perovskite CaTiO3 with 1 K for Ca and 1 Ta for Ti in 8 formula units, one quasi-random cell, stress-free, space group P1, pseudocubic axes a ≤ b ≤ c by GGA-PBEsol (remark: not checked against measurements) → unit cell parameter a 3.824 Å, b lattice parameter 3.829 Å, cell parameter along the c axis 3.842 Å, V/Z 56.25 Å³
rocksalt-structured AlN with 12.5% of its cation sites taken by Zn and 12.5% by Sn, stress-free, one quasi-random Al36Zn6Sn6N48 cell by r²SCAN (remark: not checked against measurements) → a lattice parameter 4.161 Å
zinc-blende-type Al$_{0.75}$Sc$_{0.25}$N alloyed with Mg and Si at cation fractions of 2.08% and 2.08%, respectively, stress-free, one quasi-random Al34Sc12SiMgN48 cell by r²SCAN+rVV10 (remark: not checked against measurements) → a lattice parameter 4.492 Å
rock salt ZnS with Ca on 25% of the cation sites, stress-free, one quasi-random Zn36Ca12S48 cell by r²SCAN+rVV10 (remark: not checked against measurements) → a lattice parameter 5.305 Å
AlN:Mg,Ge (25 and 25 cat%, respectively), layered hexagonal structure with the layers fixed flat, stress-free, one quasi-random Al24Mg12Ge12N48 cell by r²SCAN (remark: not checked against measurements) → a lattice parameter 3.357 Å, unit-cell edge c 4.278 Å
zinc-blende-type Al$_{0.75}$Sc$_{0.25}$N alloyed with Ca and Si at cation fractions of 2.08% and 2.08%, respectively, stress-free, one quasi-random Al34Sc12SiCaN48 cell by r²SCAN+rVV10 (remark: not checked against measurements) → a lattice parameter 4.503 Å
(110) MgO/ZnO superlattice in the rock-salt structure, 3 and 1 cation planes in turn, stress-free, space group Pmmm, pseudocubic axes a ≤ b by r²SCAN+rVV10 (remark: not checked against measurements) → unit cell parameter a 4.208 Å, b lattice parameter 4.208 Å, cell parameter along the c axis 4.204 Å, V/Z 18.61 Å³, maximum deviation from 90° of the angles between lattice vectors 0.1 degrees
layered hexagonal (held flat) AlN with Be on 4.17% of the cation sites and Ti on 4.17% of the cation sites, stress-free, one quasi-random Al44Be2Ti2N48 cell by r²SCAN+rVV10 (remark: not checked against measurements) → a lattice parameter 3.281 Å, unit-cell edge c 4.155 Å